Calculated properties

ScPtAg2 (P4/mmm) by MN12-SX => calculated bandgap 0.00 eV